Computed values

Crystal  Symmetry  Method  Result
Mn$_{2}$O$_{3}$F  Cmcm, No. 63  r²SCAN+U  effective density of states for holes at T = 300 K 3e+20 cm^-3; separation of the two highest valence bands in the VBM spin channel 0.00 eV; energy separation between the spin-up and spin-down valence-band maxima 0.31 eV
PuTiI4  C2/m  r²SCAN+U+rVV10  volume magnetization μ$_{0M}$ 0.41 T; spin polarisation at the Fermi level 100 %